Calculated properties

Q: What does DFT-PBEsol give for Ca3Se4Sn (Cmmm)?
A: The harmonic average of the effective mass of holes over crystal directions is 0.693 m₀, the Hill shear modulus is 31.24 GPa, the E_Hill is 78.24 GPa, the νH is 0.252 and the longitudinal sound velocity vl (polycrystalline) is 4.606 km/s.

Task: estimate the vdW-DF result for InSbSe3 (R3c).
Answer: harmonic average of the effective mass of holes over crystal directions 0.819 m₀, second-order elastic constant C11 44.10 GPa, second-order elastic constant C12 30.70 GPa, second-order elastic constant C13 14.82 GPa and second-order elastic constant C33 35.12 GPa

Task: estimate the DFT-PBEsol result for HgMgTe2 (Pmn2_1).
Answer: harmonic average of the effective mass of holes over crystal directions 0.142 m₀, Hill shear modulus 12.17 GPa, E_Hill 33.01 GPa, νH 0.357 and longitudinal sound velocity vl (polycrystalline) 3.049 km/s

Task: estimate the TM result for Cd3MgSTe3 (R3m).
Answer: harmonic average of the effective mass of holes over crystal directions 0.258 m₀

Task: estimate the DFT (LDA) result for MgCdZnO3 (P21/m).
Answer: harmonic average of the effective mass of holes over crystal directions 0.897 m₀

Q: What does DFT-r2SCAN give for Li3Hg2In3Te8 (P-4)?
A: The harmonic average of the effective mass of holes over crystal directions is 0.311 m₀.

Q: What does DFT-r2SCAN give for Cd2MgTe5Zn2 (I-4m2)?
A: The harmonic average of the effective mass of holes over crystal directions is 0.284 m₀.

Q: What does DFT-PBEsol give for FrScTe2 (P6_3/mmc)?
A: The harmonic average of the effective mass of holes over crystal directions is 0.329 m₀, the Hill shear modulus is 18.29 GPa, the E_Hill is 46.09 GPa, the second-order elastic constant C11 is 50.38 GPa and the second-order elastic constant C12 is 19.86 GPa.

Q: What does vdW-DF3-opt1 give for O8P2SrTi (P-3)?
A: The harmonic average of the effective mass of holes over crystal directions is 1.880 m₀.

Q: What does rVV10 give for YHSeS (Pm)?
A: The harmonic average of the effective mass of holes over crystal directions is 0.562 m₀, the Hill shear modulus is 16.92 GPa, the E_Hill is 42.50 GPa, the maximum zone-centre vibrational frequency of the computational cell is 2521 1/cm, the energy relative to the composition-weighted average of YHSe2 and YHS2 in their Pmn21 forms is 9.745 meV per atom and the νH is 0.256.

Task: estimate the DFT-PBEsol result for BrCl5GaLuRb2 (P1).
Answer: harmonic average of the effective mass of holes over crystal directions 0.746 m₀, Hill shear modulus 4.75 GPa, E_Hill 13.17 GPa, maximum zone-centre vibrational frequency of the computational cell 265.8 1/cm, νH 0.385 and longitudinal sound velocity vl (polycrystalline) 2.662 km/s

Q: What does DFT-PBEsol give for BeCd3Se2Te2 (Pmm2)?
A: The harmonic average of the effective mass of holes over crystal directions is 0.176 m₀, the Hill shear modulus is 17.92 GPa, the E_Hill is 48.08 GPa, the νH is 0.342 and the longitudinal sound velocity vl (polycrystalline) is 3.626 km/s.

Task: estimate the DFT-PBEsol result for Li8Po3Te (Pm-3m).
Answer: harmonic average of the effective mass of holes over crystal directions 0.360 m₀, Hill shear modulus 16.34 GPa, E_Hill 40.16 GPa, maximum zone-centre vibrational frequency of the computational cell 380.9 1/cm, energy relative to the composition-weighted average of Li2Po and Li2Te in their Fm-3m forms 1.546 meV per atom and νH 0.229

Q: What does DFT (LDA) give for AsMgPSn (I2_12_12_1)?
A: The harmonic average of the effective mass of holes over crystal directions is 0.200 m₀.

Q: What does r²SCAN+rVV10 give for CaCsRbSe4Th (P2/m) (remark: doubtful)?
A: The harmonic average of the effective mass of holes over crystal directions is 0.743 m₀.

Q: What does r²SCAN-L give for HfLa2MgO6 (R-3)?
A: The harmonic average of the effective mass of holes over crystal directions is 1.156 m₀.

Q: What does DFT-PBEsol give for BrCl3F4Rb2Sc2 (I4mm)?
A: The harmonic average of the effective mass of holes over crystal directions is 1.848 m₀, the Hill shear modulus is 22.71 GPa, the E_Hill is 57.99 GPa, the maximum zone-centre vibrational frequency of the computational cell is 566.4 1/cm, the energy relative to the composition-weighted average of RbScF2Cl2 and RbScF2Br2 in their P4/mmm forms is 1.885 meV per atom and the νH is 0.277.

Task: estimate the DFT-HSE06 result for HgMg3S2Se4Zn2 (P1) (remark: doubtful).
Answer: harmonic average of the effective mass of holes over crystal directions 0.455 m₀

Task: estimate the OFR2 result for GeLiPSe (R3m) (remark: doubtful: the gap is so narrow that the bands may be inverted).
Answer: harmonic average of the effective mass of holes over crystal directions 0.347 m₀

Q: What does DFT-PBEsol give for BiSO3F (P21/m)?
A: The harmonic average of the effective mass of holes over crystal directions is 1.061 m₀.

Task: estimate the MS1 result for Be3Mg2S4Se (Imm2).
Answer: harmonic average of the effective mass of holes over crystal directions 0.790 m₀

Q: What does DFT (LDA) give for AlCa2O6Ta (Fm-3m)?
A: The harmonic average of the effective mass of holes over crystal directions is 1.093 m₀.

Q: What does mTASK give for BrClI4Lu2 (Pm) (remark: doubtful)?
A: The harmonic average of the effective mass of holes over crystal directions is 0.682 m₀.

Q: What does TASK give for BaBr2Ca2I4 (C2)?
A: The harmonic average of the effective mass of holes over crystal directions is 2.772 m₀.

Task: estimate the MS-PBEl result for CdCsLiO2 (P3m1).
Answer: harmonic average of the effective mass of holes over crystal directions 1.068 m₀

Task: estimate the optPBE-vdW result for BaO8SrW2 (I-4).
Answer: harmonic average of the effective mass of holes over crystal directions 2.888 m₀, Hill shear modulus 28.58 GPa, E_Hill 74.48 GPa, maximum zone-centre vibrational frequency of the computational cell 896.6 1/cm, energy relative to the composition-weighted average of BaWO4 and SrWO4 in their I41/a forms 8.376 meV per atom and νH 0.303

Q: What does DFT-r2SCAN give for As4MgO8 (P-1) (remark: doubtful)?
A: The harmonic average of the effective mass of holes over crystal directions is 1.514 m₀.

Task: estimate the DFT-r2SCAN result for AgKO2S2Zn3 (Cm) (remark: doubtful).
Answer: harmonic average of the effective mass of holes over crystal directions 0.800 m₀

Task: estimate the r²SCAN-L result for BaSr2O3 (P-3m1) (remark: doubtful).
Answer: harmonic average of the effective mass of holes over crystal directions 0.959 m₀

Task: estimate the DFT-PBEsol result for CoCrCu2O4 (C2/m) (remark: doubtful).
Answer: harmonic average of the effective mass of holes over crystal directions 3.869 m₀

Task: estimate the DFT-r2SCAN result for Au2BaO2Se2Sn (C2).
Answer: harmonic average of the effective mass of holes over crystal directions 0.910 m₀

Q: What does DFT-PBEsol give for As4Ga7P3 (R3m)?
A: The harmonic average of the effective mass of holes over crystal directions is 0.145 m₀, the Hill shear modulus is 47.13 GPa, the E_Hill is 117.0 GPa, the second-order elastic constant C11 is 146.4 GPa and the second-order elastic constant C12 is 44.39 GPa.